{"compound": "Si0.5Ge0.5(100)-(2×1), with one H on each dimer atom, then modified (added HCl: 4.9 per nm²)", "system": "recoil ejection of SiHCl2 from the surface, kick along the outward normal to the group SiHCl2 as a whole, which has 1 Si-Ge bond to the surface and whose Si lies 2.42 Å below the highest atom, 1.22 nm² cell at 0 K", "method": "r2SCAN molecular dynamics", "remark": "not checked against measurements; may be off, as the trajectory didn't conserve energy well", "outward kinetic energy left to the SiHCl2 once it has escaped (estimated after a recoil of 2.918 eV) [eV]": 0.09}